Calculated properties

| formula | symmetry | functional | result |
|---|---|---|---|
| SrCuScTe2Se | Cmcm | HSE06 | computed Eg^dir 1.46 eV; computed SOC-corrected band gap 0.85 eV; computed minimum vertical band gap in the presence of SOC 1.27 eV |
| Cu₂MgSiSe₄ | Pmn2₁ | r2SCAN shifted to the HSE06 gap | computed optical absorption onset relative to Eg 0.19 eV; lowest photon energy with direct absorption coefficient α_dir ≥ 10 μm⁻¹ 3.28 eV; α_dir(589 nm) 0.12 per μm; ideal solar conversion efficiency of a 0.5 micron thick PV cell without phonon-assisted absorption 16.2 % |
| ordered Rb₀.₃₇₅K₀.₆₂₅Cl | R3̄m | r2SCAN + SOC | VB spin splitting 0.00 meV; linear-in-k valence-band spin-splitting parameter 0.00 eV Å; spin splitting ΔCB 0.00 meV; SOC-induced spin-splitting parameter α (conduction band) 0.00 eV Å |
| Ba2SrGa2O6 | I4/mmm | r2SCAN shifted to the HSE06 gap | static refractive index n(0) 1.96; high-frequency relative permittivity 3.84; optical constant n at 589 nm 2.01; long-wavelength birefringence 0.061; optical birefringence at 589 nm 0.079; Abbe number 22 |
| Ta₂O₃(SeO₃)₂ | P2₁/c | r2SCAN | effective mass of holes in the [101̄] direction 9.5 m_0; hole effective mass at 22° from the normal to the bc plane 11 m_0; hole mass along the b-axis 13 m_0 |
| YPtSi₃ | P2/m | r2SCAN | theoretical density 6.82 g/cm³ |
| Cs₂GeI₂Br₂ | I4/mmm | r2SCAN + SOC | VB spin splitting 0.00 meV; linear-in-k valence-band spin-splitting parameter 0.00 eV Å; spin splitting ΔCB 0.00 meV; SOC-induced spin-splitting parameter α (conduction band) 0.00 eV Å |
| Mg₃Ag₂Al₇ | R3̄m | r2SCAN | real part ε1 of the complex permittivity for 633 nm light -25; ε″(633 nm) 34 |